formula, system, method, remark, result
amorphous InGaZnO4, "O atom (bonded to 2 In and 1 Ga at 1.80 to 2.10 Å), defect-free, quenched sample 5", r2SCAN meta-GGA, such values missed their lab check; a learned potential made the glass, quadrupole coupling C_Q of ¹⁷O 5.18 MHz; field-gradient asymmetry η 0.48
amorphous SiO2 with 4.1 OH per nm², "reaction O-[C8H11O2Si]* + HfCl4 → O-HfCl3* + [C8H11O2Si]Cl at a full inhibitor layer of trimethoxy(phenyl)silane (bound by SiPh(OMe)3 + H* → SiC8H11O2* + CH4O; 2.1 per nm²), less one molecule per cell,, 1.45 nm² cell, gas at 10 Pa", transition-state theory on HSE06-D3(BJ)//r²SCAN+rVV10, not checked against measurements; one patch of a glass that a learned potential made; the reference layer relaxed to a lower form; the slab has a lower form; with estimated vibrations, "log10 of the net rate per site in s⁻¹, ignoring competing reactions (150 °C) -16.5; log10 of the net rate per site in s⁻¹, ignoring competing reactions (250 °C) -10.9; log10 of the net rate per site in s⁻¹, ignoring competing reactions (350 °C) -8.5"